Calculated properties

IrF₄ in No. 43, T/K = 300
functional: r2SCAN meta-GGA
κ_ph ∥ a: 5.1 W m⁻¹ K⁻¹
lattice contribution to the b-axis thermal conductivity: 5.9 W m⁻¹ K⁻¹
lattice thermal conductivity κ_l in the c direction: 2.5 W m⁻¹ K⁻¹